DFT results

| Crystal | Symmetry | Case | Method | Remark | Result |
|---|---|---|---|---|---|
| bare Pd(111) | - | C atom (bonded to 2 H and 2 C; one of 2 alike) of intact adsorbed Ru(EtCp)2, coverage 0.95 per nm² | r2SCAN+rVV10 | partly dissociated, with a bond stretched by over 18% | C-H bond length (min) 1.10 Å; largest bonded C–H distance 1.11 Å; C-C bond length (min) 1.51 Å; length of the longest carbon–carbon bond 1.52 Å; z − z(top heavy atom of the adsorbate-free surface) 2.9 Å |
| a-InGaZnO (In:Ga:Zn = 5:1:3) | - | Zn atom (bonded to 5 O; 3.01 Å from the defect) at interstitial H (charge +1; as a hydroxyl; nearest metals Ga at 2.3 Å, In at 2.5 Å, Ga at 2.8 Å, In at 2.9 Å and Zn at 3.0 Å) | r2SCAN | such values missed their lab check; a learned potential made the glass; includes a lasting rearrangement of the glass | ⁶⁷Zn NQCC (C_Q) 12.0 MHz; EFG asymmetry parameter η 0.84 |
| the aqueous equilibrium [Mn(H2O)6]³⁺ + C5H7O2⁻ ⇌ [Mn(C5H7O2)(H2O)4]²⁺ + 2 H2O | - | ligand, in any protonation state: acetylacetonate | r2SCAN-D4/SMD//B3LYP-D4 with 12 explicit outer waters | the same calculation in ωB97M-V/SMD missed its lab check; the method's mean absolute error on like measurements is 2.9 log units | log₁₀ K_bind (25 °C) 17.9 |
| fluorinated (001) surface of monoclinic HfO2 with a bridging F coverage of 7.6 nm⁻² | - | Br atom (bonded to Hf of the surface) of reacted HBr (split into Br (on Hf) and H (on O)), coverage 0.95 per nm² | PBEsol ΔSCF on r2SCAN+rVV10 geometries | not checked against measurements; one of several forms of this termination; the surface is metastable, as it has a lower form; other products may be lower | Br 3d5/2 binding energy minus that of Br bonded to H in gaseous HBr -3.40 eV |
| dissociation of adsorbed Al(CH2CHCH2)I2 into Al(CH2CHCH2)I* and I* on Al-terminated NiAl(100) | - | - | optB88-vdW//rev-vdW-DF2 | the same calculation in rev-vdW-DF2 missed its lab check | activation barrier relative to the adsorbed reactant 0.10 eV; apparent activation energy relative to the gas-phase reactant -3.73 eV |
| CHCHCHC on O-precovered Ir(111) (5.8 O/nm²) | - | 1.03 nm² cell | optB88-vdW//rev-vdW-DF2 | the same calculation in rev-vdW-DF2 missed its lab check on clean surfaces | formation energy referenced to gas-phase CH4 and H2 4.24 eV; adsorption energy difference from the bare surface (positive if weaker) 0.51 eV |
| monolayer MoS2, with one top S in 16 missing | - | reaction TiCl4 → TiCl3* + Cl* (dissociative adsorption), 1.40 nm² cell | HSE06-D3(BJ)//r2SCAN+rVV10 | not checked against measurements; its electronic state is in doubt | energy change on going from the separated reactants to the product -0.73 eV |
| diamond-cubic germanium | - | Sn-vacancy pair (Sn_Ge–Vac_Ge), in its lowest form at each charge | HSE06 | - | charge-state transition level (−/2−) referenced to the VBM 0.30 eV; d(E_T − E_V)/dp, -1/-2 level 6 meV/GPa; pressure coefficient of E_C − ε(-1/-2) 45 meV/GPa |
| HZO | Pc | Sc-Y pair (Sc_Hf–Y_Zr), polar orthorhombic phase, Hf and Zr in alternate (001) planes, charge -1, spin 1/2, about C1 symmetry, nucleus: Hf with 7 O at 2.03 to 2.26 Å, 4.55 Å from the atom with the most spin | DD-PBE0 on HSE06 geometries | this charge is never the stable one | net unpaired spin inside the atomic Voronoi polyhedron 0.002 electrons |
| (101)-oriented alpha-cristobalite SiO2 with a silanol number of 4.9 OH/nm2 (all single silanols) | - | reaction O-H* + AlBr3 → O-AlBr2* + HBr (first ligand exchange), 1.63 nm² cell | RPBE//r2SCAN+rVV10 | not checked against measurements | reactant adsorption energy (negative if bound) -0.74 eV; energy of the separated products relative to the separated reactants -0.50 eV; ΔE (separated reactants → adsorbed products, before desorption) -0.44 eV; gaseous product desorption energy -0.06 eV |
| (H3Si)3N adsorbed on pristine Cu(100) | - | coverage 0.99 per nm², intact | rev-vdW-DF2 | at best metastable, as a reacted form is lower in r2SCAN+rVV10 | shortest Si-Cu bond length between adsorbate and surface 2.40 Å |
| a-InGaZnO (In:Ga:Zn = 3:2:1) | - | In atom (bonded to 5 O; to 6 O without the defect; 2.60 Å from the defect) at interstitial H (charge -1; as a hydroxyl; nearest metals Ga at 2.4 Å, Ga at 2.5 Å, In at 2.6 Å, In at 2.9 Å and Ga at 3.3 Å) | HSE06 on r2SCAN geometries | such values missed their lab check, which had only other elements; a learned potential made the glass; metals trap two of the electrons, and in HSE06 such forms are almost never as stable as charge +1 | ¹¹⁵In quadrupolar coupling constant C_Q -280 MHz |